| Formula | Space group | System | Theory | Result |
|---|---|---|---|---|
| Sr3AlO4F | I4/mcm | La substituting for Sr (10-fold site), 1 in 12 | TASK | net spin moment of the cell 0.997 μB; largest spin moment on one atom 0.463 μB |
| tetragonal ordered ScCu2Ga1.5Al0.5 | P-4m2, tetragonal | Ge_{Al}, 1 in 4 | r2SCAN | density of states within about 0.4 eV of the Fermi level 0.457 states/eV per atom |
| full-Heusler HfNi2Sn | Fm-3m, cubic | Ta_{Hf}, 1 in 8 | PBEsol | density of states within about 0.4 eV of the Fermi level 0.498 states/eV per atom |
| tetragonal Ga2BiSb | P-4m2, tetragonal | - | LDA | volume 29.6 Å³ per atom |